{"compound": "reaction Rh(acac)(CO)2* + O* → Rh(CH3C(O)CHC(CH2)O)(CO)2* + OH* on Rh(211) precovered with 7.9 O per nm²", "system": "1.78 nm² cell, acac: acetylacetonate", "method": "r2SCAN+rVV10//rev-vdW-DF2", "remark": "the same calculation in rev-vdW-DF2 missed its lab check on clean surfaces' barriers; the surface itself rearranges; the layer rearranges into a higher form than its reference, and a lower one may exist; the barrier may be too high, as the path starts above the reactants' lowest state; the slab's lower magnetic state isn't used", "activation barrier from the separately adsorbed reactants [eV]": 1.06}
{"compound": "reaction H2* + Cl* → HCl* + H* on Al/Cu-terminated θ-CuAl2(101)", "method": "optB88-vdW//rev-vdW-DF2", "remark": "the same calculation in rev-vdW-DF2 missed its lab check", "activation barrier from the separately adsorbed reactants [eV]": 1.34}
{"compound": "reaction HCOOH* + Br* → HCOO* + HBr* on Mo(321) precovered with 6.3 Br per nm²", "system": "1.11 nm² of surface per periodic cell", "method": "RPBE//rev-vdW-DF2", "remark": "the layer rearranges into a higher form than its reference, and a lower one may exist", "activation barrier from the separately adsorbed reactants [eV]": 1.40, "reverse activation barrier from the separately adsorbed products [eV]": 1.05}
{"compound": "reaction Ir(MeCp)(cod)* + O* → Ir(MeCp)* + cyclo[CH(O)CH2CH2CHCHCH2CH2CH]* on Ir(111) precovered with 5.0 O per nm²", "system": "1.61 nm² cell, cod: 1,5-cyclooctadiene", "method": "r2SCAN+rVV10//rev-vdW-DF2", "remark": "the same calculation in rev-vdW-DF2 missed its lab check on clean surfaces' barriers; DFT didn't follow the whole path", "activation barrier from the separately adsorbed reactants [eV]": 2.44}
{"compound": "reaction ZrBr4* + Al* → ZrBr3* + AlBr* on Al-terminated D023-ZrAl3(110)", "method": "optB88-vdW//rev-vdW-DF2", "remark": "the same calculation in rev-vdW-DF2 missed its lab check; the saddle is only one stage's, and another may be higher; the barrier may be too low, as DFT didn't follow the whole path; DFT didn't follow the whole path", "activation barrier from the separately adsorbed reactants [eV]": 0.94}
{"compound": "the reaction CH3OH* + Cl* → CH3O* + HCl* on Ru(0001) precovered with 5.9 Cl per nm²", "system": "1.02 nm² cell", "method": "r2SCAN+rVV10//rev-vdW-DF2", "remark": "the same calculation in rev-vdW-DF2 missed its lab check on clean surfaces' barriers; the saddle has no imaginary mode on a rigid slab; the barrier may be too low, as DFT didn't follow the whole path; DFT didn't follow the whole path; the saddle is mainly another motion than the bond's breaking", "activation barrier from the separately adsorbed reactants [eV]": 1.77, "reverse activation barrier from the separately adsorbed products [eV]": 0.68}
{"compound": "the reaction HBr* + O* → OH* + Br* on Mo/Si-terminated tetragonal MoSi2(110)", "method": "rev-vdW-DF2", "remark": "this method missed its lab check", "activation barrier from the separately adsorbed reactants [eV]": 0.22}
{"compound": "conversion of surface-bound Me-amd and HCOOH into surface-bound HMe-amd and HCOO on cobalt (0001)", "system": "HMe-amd: N,N'-dimethylacetamidine, Me-amd: N,N'-dimethylacetamidinate", "method": "r2SCAN+rVV10//rev-vdW-DF2", "remark": "the same calculation in rev-vdW-DF2 missed its lab check", "activation barrier from the separately adsorbed reactants [eV]": 0.37}
{"compound": "reaction Al(CH₃)₃* + RuCl₂(CO)₃* → Al(CH₃)₃Cl* + RuCl(CO)₃* on the Al/Ru-terminated RuAl(110) surface", "method": "optB88-vdW//rev-vdW-DF2", "remark": "the same calculation in rev-vdW-DF2 missed its lab check; only an estimate, as no saddle converged", "activation barrier from the separately adsorbed reactants [eV]": 3.72}
{"compound": "reaction Ti(N(CH3)2)2Cl2* + SiCl3* → Ti(N(CH3)2)2Cl* + SiCl4* on Si/Ti-terminated C54-TiSi2(131) (axes a < b < c)", "method": "rev-vdW-DF2", "remark": "this method missed its lab check; close to its periodic image, so may depend on the cell's size; only an estimate, as no saddle converged; further bonds break past the saddle; the top lies below the separated reactants or products", "activation barrier from the separately adsorbed reactants [eV]": 1.34}
{"compound": "reaction H2* + I* → HI* + H* on Si-terminated ZrSi2(021) (axes c < a < b)", "method": "rev-vdW-DF2", "remark": "this method missed its lab check", "activation barrier from the separately adsorbed reactants [eV]": 1.41}